Crystal	Symmetry	System	Functional	Remark	Result
InCu₅Si₂Se₈	P1, triclinic	(110) slab	r²SCAN	may be polar	surface formation energy 0.44 J m⁻²
Pt₄Tc	I4/m, tetragonal	-	r²SCAN	-	mean atomic volume 15.1 Å^3/atom
Mo3Te3S	R-3	-	r²SCAN	-	mean atomic volume 25.2 Å^3/atom
Sr2Ca3V3O13	P63/m	(0001) surface	r²SCAN	on (0001)	r2SCAN activation energy for CH₄ dissociation from the gas phase 0.00 eV
Zr4Fe7Si	P-3m1	-	r²SCAN	-	density 7.28 g/cc; signed distance to the hull of all other phases (positive above) 8 meV per atom; E_coh 5.33 eV/atom; Fermi-level density of states 0.43 per eV per atom
defect chalcopyrite CdGa2Se4	I-4	-	r2SCAN+rVV10	-	net magnetic moment μ 0.00 μ_B/atom
CaO3	Aea2	-	RPA on RPBE's orbitals, for r2SCAN+rVV10's lowest face	-	surface energy in the random phase approximation 0.68 J m⁻²
rutile zinc(II) fluoride	P4₂/mnm, tetragonal	-	r2SCAN+rVV10	-	hole effective mass in the lightest direction 2.55 m0; mh* along the heaviest direction 3.77 m0; depth of the highest opposite-spin valence state below the valence band maximum 0.00 eV; separation ΔE between the top valence band and the next lower band at the hole band edge 0.40 eV